amorphous InGaZnO4 quenched at 3 K/ps, Ga atom (bonded to 5 O; 3.65 Å from the defect) at interstitial H (charge +1; as a hydroxyl; nearest metals Zn at 2.4 Å, In at 2.6 Å, In at 2.7 Å, In at 2.8 Å and In at 2.8 Å); r2SCAN meta-GGA (remark: not checked against measurements; a learned potential made the glass; without the cell's charged background, about 0.2 eV higher per unit of positive charge; with the core hole its sign may differ); initial-state Ga 1s core-level shift (CLS) from the mean Ga binding energy in the defect-free film 0.03 eV; change in the atom's initial-state Ga 1s binding energy on introducing the defect 0.01 eV